Task: estimate the r2SCAN on HSE06 geometries result for a substitutional Ca impurity at the Al site complexed with a substitutional Be impurity at the Al site in wurtzite AlN in P6_3mc, hexagonal (charge -1, spin 1/2, about C1 symmetry, nucleus: N with 4 Al at 1.86 to 1.90 Å, 2.82 Å from the atom with the most spin).
Answer: ¹⁴N nuclear quadrupole coupling constant -0.20 MHz and local spin population from Voronoi analysis 0.032 electrons

Q: What does r2SCAN on HSE06 geometries give for a substitutional Ru impurity at the Ga site in wurtzite GaN in P6_3mc, hexagonal (charge -1, spin 2, about Cs symmetry, nucleus: N with 3 Ga at 1.89 to 1.91 Å and 1 Ru at 2.16 Å, 2.16 Å from the atom with the most spin) (remark: the ground state is unsure)?
A: The ¹⁴N nuclear quadrupole coupling constant is -0.87 MHz and the local spin population from Voronoi analysis is 0.170 electrons.